HSE06 on r2SCAN geometries predicts that an In atom (bonded to 5 O at 2.04 to 2.29 Å) in amorphous In-Ga-Zn-O (In:Ga:Zn = 5:1:3) (quenched structure 5, no defects) (remark: such values missed their lab check, which had only other elements; a learned potential made the glass) has a quadrupole coupling C_Q of ¹¹⁵In of -269 MHz.

ωB97M-V/C-PCM//B3LYP-D4 gives the aqueous cleavage of the Hf-O bond of HfF3-OSi(OH)3 (a cluster model of a silicate of Hf) by H3PO4 (3 further explicit waters, etchant at 1 mol/L, a path on which the metal first binds the new group) (remark: this method missed its lab check; the change with temperature is unreliable; the metal has fewer neighbors than in many solids, so may react far more easily than its film; the metal may hold too few waters; ωB97M-V's barriers on metals are below measured ones; forms with a further bridge, which can be much lower, were left out) a log10 of the Eyring rate per bond in s⁻¹ (80 °C, 1 mol/L of etchant) of 5.6 and a log10 of the Eyring rate per bond in s⁻¹ (160 °C, 1 mol/L of etchant) of 6.9.

PBEsol ΔSCF on r2SCAN+rVV10 geometries predicts that a Cl atom (bonded to Al, and to Ru of the surface; one of 2 alike) of intact adsorbed AlMeCl2 on Ru(0001), with a quarter layer of O in hcp hollows (2×2) (coverage 0.99 per nm²) (remark: its lab check passed, but had no case like this) has a core-level Cl 2p3/2 binding energy (from the Fermi level, calibrated to one measured line) of 198.83 eV.

DFT-HSE06 predicts that the complex formed by bismuth on a lattice site and nitrogen at an interstitial site in Si-I (energetically preferred configuration in each charge state) has a lowest principal value of the elastic dipole (positive if it expands the crystal) (charge +2, Fermi level at the valence band top) of 2.1 eV, a middle principal value of the elastic dipole (positive if it expands the crystal) (charge +2, Fermi level at the valence band top) of 15.5 eV and a highest principal value of the elastic dipole (positive if it expands the crystal) (charge +2, Fermi level at the valence band top) of 23.3 eV.

r2SCAN+rVV10 predicts that a substrate-free (100) film of beta-Ga2O3 (C2/m) made up of 6 cationic layers ((hkl) relative to a 12.2 Å × 3.0 Å × 5.8 Å cell, 2 × 1 in-plane supercell, adsorbate-free, 1 In on Ga sites per 35 Å² cell, dopants in the slab's central layers) (remark: not checked against measurements) has a mean effective coordination number of In of 5.9, a mean bond length of In of 2.124 Å, a mean Bader charge of In of 1.98 e and a mean change in the bond vectors far from the dopants of 0.01 Å.

DFT-r2SCAN gives the 15 non-hydroxyl O atoms (those within 4 Å of the defect) at interstitial H (charge -1; as a hydroxyl; nearest metals Ga at 2.4 Å, Ga at 2.6 Å, Ga at 2.6 Å, Ga at 2.7 Å and Ga at 2.8 Å) in amorphous Ga2O3 (remark: not checked against measurements; a learned potential made the glass; metals trap two of the electrons; includes a lasting rearrangement of the glass; without the cell's charged background, about 0.2 eV higher per unit of positive charge) a mean initial-state O 1s binding-energy shift (relative to the same atoms without the defect) of -0.01 eV.

PBEsol on HSE06 geometries gives the model's 8 O atoms bonded to two Hf and one Zn in the amorphous HfO2 in a stack of amorphous HfO2/amorphous In3GaZn2O8 heterostructure (remark: atoms' shifts narrowly missed their lab check; one small model of the interface) a mean initial-state O 1s binding-energy shift (relative to the mean line inside the amorphous HfO2) of -0.08 eV, a lowest initial-state O 1s binding-energy shift (relative to the mean line inside the amorphous HfO2) of -0.61 eV and a highest initial-state O 1s binding-energy shift (relative to the mean line inside the amorphous HfO2) of 0.14 eV.

DFT-r2SCAN predicts that (111) cleavage through a layer of substitutional Al on Cu sites in cubic Cu in Fm-3m, cubic (Al areal density 18.09 nm⁻², i.e. 1 per 2D primitive cell, uncharged cell, interlayer spacing 2.06 Å at the cut) has a rigid separation energy (at a rigid opening of 0.25 Å) of 0.266 J/m², a rigid separation energy (at a rigid opening of 0.45 Å) of 0.664 J/m², a rigid separation energy (at a rigid opening of 0.65 Å) of 1.066 J/m², a rigid separation energy (at a rigid opening of 0.9 Å) of 1.478 J/m², a rigid separation energy (at a rigid opening of 1.4 Å) of 1.976 J/m² and a rigid separation energy (at a rigid opening of 2.2 Å) of 2.306 J/m².

rev-vdW-DF2 predicts that the band of the torsion of CH3 bonded to C (2 modes per cell) at the reacting site before the step O-H* + O-SiH2(NHtBu)* → (O)2SiH2* + tBuNH2 (earlier: SiH2(NHtBu)2 binds at O-H and loses NHtBu as tBuNH2) on amorphous InGaZnO4 with 6.9 OH per nm² (1.2 nm² cell) (remark: such values missed their lab check in r2SCAN+rVV10; one small patch, and a learned potential made the glass) has a harmonic wavenumber (intensity-weighted mean) of 285 cm-1.

r2SCAN ΔSCF on r2SCAN+rVV10 geometries gives a surface Ti atom (bonded to 5 N and H, and to Si of the adsorbate; 0.1 Å below the adsorbate-free surface's top heavy atom) beside the adsorbed product of the step Si2H6 → SiH3* + SiH3* on TiN(100) (clean surface) (adsorption density 0.86 nm⁻²) (remark: its lab check passed, but had no case like this; its calibration, in a metal, may not carry over; the product may have lower forms) a core-level Ti 2p3/2 binding energy (from the Fermi level, calibrated to one measured line) of 454.83 eV.

r2SCAN ΔSCF on HSE06 geometries predicts that an O atom (bonded to 4 Hf at 2.05 to 2.37 Å; 2.3 Å from the defect's centre; 2.4 Å into the amorphous HfO2 from the interface) at interstitial H (charge -1; 3.5 Å into the amorphous HfO2 from the interface) in a stack of amorphous HfO2 on amorphous Al2O3 (remark: atoms' shifts narrowly missed their lab check; one small model of the interface; includes a wider rearrangement of the stack) has a core-level O 1s binding-energy shift (relative to the mean line inside the amorphous HfO2 without the defect) of 0.15 eV.

r2SCAN+rVV10 on rescaled r2SCAN geometries gives one Ar atom captured by the Si monovacancy in orthorhombic RhSi in Pnma, orthorhombic (argon with 6 Rh and 4 Si in its coordination shell) (remark: not checked against measurements; the small cell strains the interstitial, raising its energy) a binding energy of interstitial Ar to the vacancy (positive if they attract, without zero-point energy) of 4.90 eV and a binding energy of interstitial Ar to the vacancy (positive if they attract, with zero-point energy from r2SCAN) of 4.90 eV.

DFT-r2SCAN gives a selenium interstitial in sphalerite ZnSe (spin magnetic moments of 1 and 0 μB in charge states +1 and 0, respectively) (remark: this method missed its lab check) a transition level above valence band (+1/0) of 0.14 eV and a transition level below conduction band (+1/0) of 1.73 eV.

r2SCAN molecular dynamics predicts that one impact of a neutral 50 eV Ar atom on pristine (-111) facet of m-HfO2 (incident at 75° from the normal, on a line that passes 0.52 Å from O at the top and 1.84 Å from Hf 0.9 Å below the top, slab at 0 K, depths below the host's highest atom, negative above it) (remark: one trajectory, not a mean) has a gain in potential energy (at 0.8 fs) of -0.02 eV, a gain in potential energy (at 5 fs) of -0.03 eV, a gain in potential energy (at 9.2 fs) of -0.03 eV, a gain in potential energy (at 13.4 fs) of 0.00 eV, a gain in potential energy (at 17.6 fs) of 0.01 eV and a gain in potential energy (at 21.7 fs) of -0.01 eV.

DD-r2SCAN gives the complex formed by lithium replacing gallium and hydrogen at an interstitial site in alpha-GaN (energetically preferred configuration in each charge state) (remark: not checked against measurements) a lowest principal value of the elastic dipole (positive if it expands the crystal) (charge -1, Fermi level at the valence band top) of 3.8 eV, a middle principal value of the elastic dipole (positive if it expands the crystal) (charge -1, Fermi level at the valence band top) of 3.8 eV and a highest principal value of the elastic dipole (positive if it expands the crystal) (charge -1, Fermi level at the valence band top) of 6.9 eV.

r2SCAN+rVV10 predicts that a single Ag adatom on 4H-SiC(0001), with one H on each top Si atom (remark: this method missed its lab check on metal adatoms) has an adsorption energy from the free atom (negative if bound) of -0.379 eV.

DD-PBE0 on HSE06 geometries predicts that technetium replacing titanium in tetragonal TiSrO3 (charge -1, spin 1, about C2h symmetry, nucleus: O with 1 Ti at 1.93 Å, 1 Tc at 1.98 Å and 2 Sr at 2.68 to 2.69 Å, 1.98 Å from the atom with the most spin, mean of 2 alike) (remark: some of the distortion may be the host's own) has an isotropic ¹⁷O hyperfine coupling a of 0.69 MHz, an axial ¹⁷O hyperfine coupling b (A∥ = a + 2b) of 3.33 MHz, a quadrupole coupling eQVzz/h of ¹⁷O of -2.29 MHz and a net spin on the atom (in its Voronoi cell) of 0.098 electrons.

optB88-vdW//rev-vdW-DF2 gives the reaction AlCl3* → AlCl2* + Cl* on Al/Sc-terminated Al3Sc(111) precovered with 3.0 (Cp) per nm² (2.03 nm² cell) (remark: the same calculation in rev-vdW-DF2 missed its lab check on clean surfaces' barriers; the saddle has no imaginary mode on a rigid slab; the surface itself rearranges; may include a further rebuilding of the surface) an energy of the transition state relative to the gas-phase reactant of -1.20 eV.

DFT-r2SCAN gives the Ti_Mo–S_Mo defect pair in cubic Mo in Im-3m, cubic (108 sites, pair separation 2.47 Å, site-to-site distance 2.73 Å, zero shared host neighbours) a shortest S-Mo distance of 2.59 Å and a displacement of S off the lattice site of 0.32 Å.

DFT-r2SCAN gives ruthenium substituting for cobalt at the Σ3 (112)[1-10] symmetric tilt grain boundary in fluorite CoSi2 (substitutional at the most compressed Co site, one solute per 1.04 nm²) (remark: not checked against measurements) a segregation energy from a substitutional site in bulk CoSi2 (negative if bound) of 0.05 eV.

DD-PBE0 on HSE06 geometries gives the complex formed by gallium on a lattice site and nitrogen on a lattice site in Ge-I (at the measured lattice, charge -1, spin 1/2, about C3v symmetry, nucleus: Ge with 4 Ge at 2.45 to 2.47 Å, 6.36 Å from the atom with the most spin, mean of 6 alike) (remark: the cell is far too small for this state; sensitive to the k-mesh) a net spin on the atom (in its Voronoi cell) of 0.012 electrons.

r2SCAN+rVV10 predicts that Be-substituted polar orthorhombic ZrO2 with Be on 3.12% of cation sites and 1.56% of the O sites vacant to compensate it (polar-phase (001) in-plane lattice, ε∥ = -2%, this phase in its lowest-energy epitaxial orientation, single quasirandom Zr31BeO63 supercell) (remark: not checked against measurements) has a shortest edge of the pseudocubic cell of 4.976 Å, a middle edge of the pseudocubic cell of 5.164 Å and a longest edge of the pseudocubic cell of 5.265 Å.

PBEsol on HSE06 geometries gives the complex formed by germanium replacing lanthanum and an oxygen interstitial in A-La2O3 (charge +2, spin 1/2, about C1 symmetry, nucleus: La with 7 O at 2.34 to 2.81 Å, 4.78 Å from the atom with the most spin) a net spin on the atom (in its Voronoi cell) of 0.002 electrons.

DFT-r2SCAN predicts that carbon at an interstitial site in body-centered tetragonal NbO2 in I41/a, tetragonal (remark: this charge state isn't settled) has a Bader charge of the C atom (defect charge +6) of -0.51 e, a Bader charge of the C atom (defect charge +4) of -0.59 e, a Bader charge of the C atom (defect charge +2) of -0.48 e and a Bader charge of the C atom (defect charge 0) of -1.27 e.

DFT-HSE06 predicts that V_O near the SiO2/Si0.75Ge0.25(110) interface, Si0.75Ge0.25 strained to Si (2-coordinated site (all Si) in amorphous SiO2, 2.4 Å away from interface 1) (remark: one site in one model; a metastable level; not converged with the cell's size; this method missed its lab check) has a transition level above valence band of Si0.75Ge0.25 (+2/+1) of 0.16 eV, a transition level below conduction band of Si0.75Ge0.25 (+2/+1) of 0.73 eV, a transition level above valence band of amorphous SiO2 (+2/+1) of 3.97 eV and a transition level below conduction band of amorphous SiO2 (+2/+1) of 3.50 eV.

r2SCAN+rVV10 gives cation-deficient wurtzite Zn0.67Mg0.33O with 4.17% of cation sites vacant to compensate Si on 4.17% of cation sites (zero external stress, random alloy modelled by one Zn28Mg16Si2O48 SQS) (remark: not checked against measurements) a longitudinal sound speed along c at open circuit of 6.47 km/s.

r2SCAN-D4/SMD//B3LYP-D4 predicts that the aqueous-phase hydrolysis of the Hf-O linkage by H3O⁺ in the Hf(OH)3-OHf(OH)3 cluster representing HfO2 (2 more waters included explicitly, 1 mol dm⁻³ etchant, proceeds by hydrolysis) (remark: this method missed its lab check; the change with temperature is unreliable; the metal has fewer neighbors than in many solids, so may react far more easily than its film; the metal may hold too few waters; ωB97M-V's barriers on metals are below measured ones; forms with a further bridge, which can be much lower, were left out) has a log10 of the Eyring rate per bond in s⁻¹ (80 °C, 1 mol/L of etchant) of 5.0 and a log10 of the Eyring rate per bond in s⁻¹ (160 °C, 1 mol/L of etchant) of 6.5.

transition-state theory on RPBE with r2SCAN+rVV10's prefactor predicts that a single W adatom on Ta(110) with Pd in a quarter of its top layer (remark: not checked against measurements; the added element's arrangement is assumed; the prefactor is assumed, and may be tenfold off) has a rate per path of exchange with a surface atom (25 °C) of 0.0015 s⁻¹, a rate per path of exchange with a surface atom (100 °C) of 1.9 s⁻¹, a rate per path of exchange with a surface atom (250 °C) of 6400 s⁻¹ and a rate per path of exchange with a surface atom (400 °C) of 570000 s⁻¹.

DFT-r2SCAN gives Pt at the coincidence interface of Cu(111) with N-terminated WC-type TaN(0001) (substituting for Cu 2.9 Å from the interface plane, one solute atom per 0.66 nm², matched at 4:3 surface cells, rotated by 30°, TaN strained by -0.6% and -0.6%) (remark: not checked against measurements; an idealized interface, with no sites tried inside the TaN) a segregation energy from a substitutional site in bulk Cu (negative if bound) of 0.09 eV.

ωB97M-V//ωB97X-D3(BJ) predicts that the gas-phase abstraction Sc(acac)3 + H → Sc(CH3C(O)CHC(CH2)O)(acac)2 + H2 (acac: acetylacetonate) (remark: this method missed its lab check on transition metals' reaction enthalpies) has a reaction enthalpy at 298 K of -36.5 kJ/mol, a Gibbs energy of reaction at 100 °C and 1 bar of -47.5 kJ/mol, a Gibbs energy of reaction at 200 °C and 1 bar of -50.8 kJ/mol, a Gibbs energy of reaction at 300 °C and 1 bar of -54.3 kJ/mol and a Gibbs energy of reaction at 400 °C and 1 bar of -57.9 kJ/mol.

DFT-r2SCAN predicts that cobalt at an interstitial site in cubic BAs in F-43m, cubic (in the lowest-energy configuration along its migration path) (remark: not checked against measurements) has a relaxation volume (charge 0) of 7.9 Å³.

optB86b-vdW on r2SCAN geometries gives Si solute in cubic HfC in Fm-3m, cubic (rich limits from the elemental reference phases or the onset of spontaneous vacancy formation, neglecting secondary compound phases) (remark: the same calculation in r2SCAN missed its lab check) an equilibrium activation energy of diffusion by C vacancies, from its most stable site (Hf-rich) of 2.97 eV and an equilibrium activation energy of diffusion by C vacancies, from its most stable site (C-rich) of 4.39 eV.